DFT results

- Co2FeSi (Fm-3m), W substituting for Fe, 1 in 8: LDA (remark: doubtful) near-EF spin polarization -54.93 %